First-principles data

HSE gives N on Ge's site with added H near the interface of pseudomorphic Si0.5Ge0.5 on Si(001) (3.1 Å into the Si0.5Ge0.5 from interface 1) (remark: one site in one model; the passivant doesn't stay bonded at the defect; not checked against measurements) a H binding energy, EF at the valence band top of Si0.5Ge0.5, reference interstitial H 8.1 Å into Si0.5Ge0.5, positive when bound of 1.66 eV and an E_bind(H) w.r.t. H_i 8.1 Å into Si0.5Ge0.5, positive if bound, EF = E_midgap of Si0.5Ge0.5 of 1.78 eV.